Formula & Symmetry & Case & Method & Remark & Result & experiment \\
\hline
ordered PbS$_{0.5}$Se$_{0.5}$ & Amm2 & - & r²SCAN+rVV10 & doubtful & mean electron mass 0.23 electron masses & - \\
vanadium dioxide(B) & - & - & LDA & - & energy of formation -2.82 eV per atom & V2O4 (P21/c): formation enthalpy -342 kcal/mol (298 K) \\
post-perovskite calcium iridate & - & biaxial ε$_∥$ = -1%, (001) plane & PET-OMat-S (machine-learned potential) & - & energy relative to the unstrained cell 2.488 meV/atom; mean in-plane stress, positive in tension -3.491 GPa & - \\
InGa6As7 & R3m & -1.6% biaxial strain in the (11-20) plane & GGA-PBEsol & - & lattice constant c 68.38 Å; density 5.468 g/cm³; mean distance to the nearest neighbour 2.434 Å; shortest distance from As to its first shell of neighbours 2.413 Å; longest distance from As to its first shell of neighbours 2.596 Å; strain normal to the (11-20) plane 0.998 % & - \\
InLiH2F2 & R3m & at 4 GPa & GGA-PBEsol & - & volume 10.2 Å³ per atom & - \\
Ta-W compound Ta$_3$W$_4$ & R3 & strained +1.5% in shear between [1$\bar{1}$00] and [11$\bar{2}$0] & GGA-PBE & - & mean distance to the nearest neighbour 2.755 Å; shortest distance from Ta to its first shell of neighbours 2.743 Å; longest distance from Ta to its first shell of neighbours 3.289 Å & - \\
NbMoSe2Te2 & P-6m2 & at 1.5 GPa & vdW-DF-cx & - & calculated band gap 0.00 eV & - \\
yttrium niobate & Cmmm & - & PET-OMat-S (machine-learned potential) & without LO-TO splitting & top optical phonon 757 cm⁻¹ & YNbO4 (M fergusonite (monoclinic), C2/c): highest zone-centre phonon 832 cm⁻¹ (Raman-active modes only, Raman spectroscopy) \\
copper zinc tin oxide (Cu$_2$ZnSnO$_4$) & P$\bar{3}$m1 & - & MACE-MPA-0 (machine-learned potential) & - & volume 13.7 Å³ per atom & - \\
tin selenide & Fm$\bar{3}$m & in the GeSe lattice & r²SCAN & - & mean distance to the nearest neighbour 2.809 Å; mean distance from the Sn site to its 6 nearest neighbours 2.809 Å & - \\
lead bismuth telluride (PbBi$_2$Te$_4$) & - & isolated sheet & r²SCAN & - & electron affinity 4.33 eV & - \\
ordered Bi$_2$Se$_{0.5}$Te$_{2.5}$ & Cm & - & LDA & - & energy of formation -0.18 eV per atom & - \\